Simulation summary

Within r²SCAN, CaRh6GeAs3 (space group P-6m2) is found to have a ρ_calc of 9.32 g/cc, an energy relative to competing phases of -16 meV per atom, a crystal binding energy relative to isolated atoms of 5.03 eV per atom and a density of states at the Fermi level of 0.44 per eV per atom.
Within B3LYP, Cu8BeAl7O16 (copper beryllium aluminum oxide) (space group R-3m) is found to have a ρ_calc of 4.98 g/cc and an energy relative to competing phases of 68 meV per atom.
Within r2SCAN+U, Ba4CeMn3O12 (barium cerium manganese oxide) (space group R-3m) is found to have a ρ_calc of 6.19 g/cc and an energy relative to competing phases of -9 meV per atom.
When Zn3P2 (P42/nmc) is measured, the density is 4.55 g/cm³ (tetragonal, 286 K). Within r2SCAN+rVV10, α-Zn3P2 (space group P42/nmc) is found to have a ρ_calc of 4.75 g/cc, an energy relative to competing phases of -57 meV per atom and a crystal binding energy relative to isolated atoms of 2.68 eV per atom.